{"compound": "monoclinic Mn2BeB5", "space_group": "Cm", "method": "r²SCAN", "density [g/cm³]": 4.67, "energy above competing phases [meV/atom]": 174, "cohesive energy [eV/atom]": 5.26, "states at Fermi level [per eV per atom]": 0.11}
{"compound": "orthorhombic SrCaSi", "space_group": "Pnma", "method": "r2SCAN+rVV10", "density [g/cm³]": 2.88, "cohesive energy [eV/atom]": 3.55}